* TiN(100) (clean surface), bis(ethylbenzene)molybdenum adsorbed on a full inhibitor layer of acetylacetone (enol) (bound by Hacac → C5H7O2* + ½ H2; 3.4 per nm²), less one molecule per cell,, 1.78 nm² cell, gas at 10 Pa: transition-state theory on r2SCAN+rVV10 (remark: not checked against measurements; its electronic state is in doubt; with estimated vibrations) log10 of the equilibrium fractional coverage by the intact molecule, ignoring reactions (250 °C) -8.3
* clean (110) facet of W, methoxytrimethylsilane adsorbed, 1.13 nm² cell, gas at 10 Pa: transition-state theory on r2SCAN+rVV10 log10 of the equilibrium fractional coverage by the intact molecule, ignoring reactions (250 °C) -4.3